r2SCAN predicts that tetragonal RuO2F2 (space group P41212, #92) has an optical absorption per unit volume of a small spherical particle in water between 400 and 700 nm of 27 μm²/μm³ and an optical absorption per unit volume of a small spherical particle in water between 700 and 1350 nm of 13 μm²/μm³.
r2SCAN gives hexagonal AgMgEr (space group P-62m, #189) a L* value of 86, an a* of -2, a b* of 7 and a C* of 7.
r2SCAN predicts that hexagonal CuPaSi (space group P63/mmc, #194) has a cell volume per atom of 18.2 Å³ per atom.
r2SCAN predicts that Ca2Pt2Ge3 (space group Cmcm) has a density of states at the Fermi energy of 0.27 per eV per atom.